r²SCAN+rVV10 run on wurtzite cadmium monosulfide, Re_Cd finished: Bader charge of the Re atom in charge state +3 = 1.41 e, Bader charge of the Re atom in charge state +2 = 1.27 e, Bader charge of the Re atom in charge state +1 = 1.11 e